| crystal | space group | method | result |
|---|---|---|---|
| Ru3MgLa2Sr2O12 | P1, #1 | r²SCAN | Ru–O nearest-neighbor distance 1.94 angstrom; Mg–O nearest-neighbor distance 2.04 angstrom; La–O nearest-neighbor distance 2.42 angstrom; Sr–O nearest-neighbor distance 2.47 angstrom |
| VCrFeAl | F-43m | r²SCAN | Cr–Al nearest-neighbor distance 2.53 angstrom; Fe–Al nearest-neighbor distance 2.53 angstrom; V–Cr nearest-neighbor distance 2.53 angstrom |
| TaV2Se2S4 | P3m1 | r2SCAN+rVV10 | V–S nearest-neighbor distance 2.39 angstrom; Ta–Se nearest-neighbor distance 2.56 angstrom |
| HgCu4F12 | Immm, #71 | r²SCAN | Cu–F nearest-neighbor distance 1.88 angstrom; Hg–F nearest-neighbor distance 2.33 angstrom |
| Ga2Cu4Ba3 | C2/m, #12 | r²SCAN | Cu–Ga nearest-neighbor distance 2.43 angstrom; shortest Cu–Cu bond length 2.48 angstrom; Ba–Cu nearest-neighbor distance 3.19 angstrom |
| Sc2SbTe | P4/mmm, #123 | r2SCAN+rVV10 | Sc–Sb nearest-neighbor distance 2.93 angstrom; Sc–Te nearest-neighbor distance 2.93 angstrom |
| K2CeMnO4 | P2/m | r2SCAN+U | Ce–O nearest-neighbor distance 2.19 angstrom; Mn–O nearest-neighbor distance 2.24 angstrom; K–O nearest-neighbor distance 2.70 angstrom |
| AuFeSb6 | C2/m, #12 | r2SCAN+rVV10 | Fe–Sb nearest-neighbor distance 2.51 angstrom; Au–Sb nearest-neighbor distance 2.71 angstrom |
| Rb2KThF8 | I-4m2 | r²SCAN | Th–F nearest-neighbor distance 2.33 angstrom; K–F nearest-neighbor distance 2.76 angstrom; Rb–F nearest-neighbor distance 2.82 angstrom |
| C13H14O7 | C2/c, #15 | r2SCAN+rVV10 | H–O nearest-neighbor distance 0.97 angstrom; C–H nearest-neighbor distance 1.08 angstrom; C–O nearest-neighbor distance 1.28 angstrom; shortest C–C bond length 1.37 angstrom |
| Sn6Cu6Ca | Immm, #71 | r²SCAN | Cu–Sn nearest-neighbor distance 2.74 angstrom; Ca–Sn nearest-neighbor distance 3.04 angstrom |
| Cu2IrLa8 | C2/m, #12 | r²SCAN | La–Cu nearest-neighbor distance 2.84 angstrom; La–Ir nearest-neighbor distance 3.04 angstrom |
| Cu2Ir3La | P6/mmm, #191 | r²SCAN | Ir–Cu nearest-neighbor distance 2.55 angstrom; La–Cu nearest-neighbor distance 3.08 angstrom |
| Ga2Mg13 | P-1, #2 | r²SCAN | Mg–Ga nearest-neighbor distance 2.71 angstrom; shortest Mg–Mg bond length 2.96 angstrom |
| SnV2Nb | P4/mmm, #123 | r²SCAN | Nb–V nearest-neighbor distance 2.79 angstrom; V–Sn nearest-neighbor distance 2.79 angstrom |
| UHgI4 | C2/c, #15 | r2SCAN+rVV10 | U–I nearest-neighbor distance 2.88 angstrom; shortest Hg–Hg bond length 3.39 angstrom |